First-principles data

Formula; Symmetry; Theory; Result
MnGe2; I4/mcm; DFT-PBE; lowest optical phonon at the zone centre (negative if imaginary) 123.0 cm⁻¹
S2Ta; R-3m, No. 166; DFT (LDA); "resistivity times mean free path, ρλ (in the basal plane) 9.434 10⁻¹⁶ Ω m²; resistivity times mean free path, ρλ (along c) 83.91 10⁻¹⁶ Ω m²"